First-principles data

## LuGaB₂O₆ (R3̄)
PBEsol results
static refractive index n(0) averaged over directions: 1.904
optical anisotropy Δn (ne − no): -0.099

## BaSrPBr (R3m)
PBEsol results
static refractive index n(0) averaged over directions: 2.411

## ordered In₀.₄Al₀.₆P (I4̄m2)
PBEsol results
static refractive index n(0) averaged over directions: 3.049

## InAlO3 (R3c)
PBEsol results
static refractive index n(0) averaged over directions: 2.053
optical anisotropy Δn (ne − no): -0.064

## Ca₄AsPO (I4mm)
PBEsol results
static refractive index n(0) averaged over directions: 2.804

## ZnSe (P4₂/mnm)
PBEsol results
static refractive index n(0) averaged over directions: 2.628
optical anisotropy Δn (ne − no): 0.008
experiment: ZnSe (F-43m): refractive index = 2.44 (at 2300 nm)

## Sc₄In₂YN₇ (R3m)
PBEsol results
static refractive index n(0) averaged over directions: 3.140

## K₂CaMgP₂ (P4̄m2)
PBEsol results
static refractive index n(0) averaged over directions: 2.433

## LiTaO₂ (P6₃/mmc)
PBEsol results
static refractive index n(0) averaged over directions: 2.777

## KLiZnO₂ (P3m1)
PBEsol results
static refractive index n(0) averaged over directions: 1.924

## BeIn₂SiN₄ (I4̄2m)
PBEsol results
static refractive index n(0) averaged over directions: 2.515

## RbLaSe₂ (P3̄m1)
PBEsol results
static refractive index n(0) averaged over directions: 2.301
optical anisotropy Δn (ne − no): -0.297